Compound & Symmetry & System & Theory & Remark & Voronoi spin population of the atom [electrons] \\
\hline
monoclinic hafnium dioxide & - & O_i–W_Hf complex, charge +1, spin 1/2, about C1 symmetry, nucleus: W with 7 O at 1.87 to 2.29 Å, part of the defect, 3.72 Å from the atom with the most spin & PBEsol on HSE06 geometries & this charge is never the stable one & 0.002 \\
4H-SiC & P63mc & Pt on Si's site, 4H polytype, charge -1, spin 3/2, on the hexagonal site of Si, about C3v symmetry, nucleus: Si with 4 C at 1.87 to 1.89 Å, 6.19 Å from the atom with the most spin, mean of 3 alike & PBEsol on HSE06 geometries & - & 0.005 \\
Si (elemental silicon) & - & F_i–Te_Si complex, charge 0, spin 1/2, about C3v symmetry, nucleus: Si with 3 Si at 2.34 Å and 1 Te at 2.61 Å, with the most spin, mean of 3 alike & DD-PBE0 on HSE06 geometries & the cell is far too small for this state; sensitive to the k-mesh & 0.060 \\
GaAs (gallium(III) arsenide) & - & Ga_As–C_As complex, charge 0, spin 1/2, about Cs symmetry, nucleus: Ga with 4 As at 2.45 to 2.46 Å, 6.17 Å from the atom with the most spin, mean of 2 alike & r2SCAN on HSE06 geometries & probably depends on the cell's size & 0.017 \\
hexagonal La2O3 & P-3m1 & Y on La's site next to Y on La's site, charge +1, spin 1/2, about Cs symmetry, nucleus: La with 7 O at 2.36 to 2.69 Å, 2.64 Å from the atom with the most spin & PBEsol on HSE06 geometries & - & -0.005 \\
monoclinic zirconium oxide & P2_1/c & Y_Zr–Sc_Zr complex, charge -1, spin 1/2, about C1 symmetry, nucleus: Sc with 7 O at 2.08 to 2.28 Å, part of the defect, 2.15 Å from the atom with the most spin & DD-PBE0 on HSE06 geometries & this charge is never the stable one & -0.011 \\
Ge (germanium) & - & S_Ge–C_Ge complex, at the measured lattice, charge +1, spin 1/2, about C3v symmetry, nucleus: Ge with 4 Ge at 2.45 Å, 7.49 Å from the atom with the most spin, mean of 3 alike & r2SCAN on HSE06 geometries & - & 0.006 \\
GaP (gallium(III) phosphide) & - & H_i–Si_Ga complex, charge +1, spin 1/2, about C3v symmetry, nucleus: Ga with 4 P at 2.34 to 2.35 Å, 2.34 Å from the atom with the most spin, mean of 3 alike & r2SCAN on HSE06 geometries & this charge is never the stable one & 0.000 \\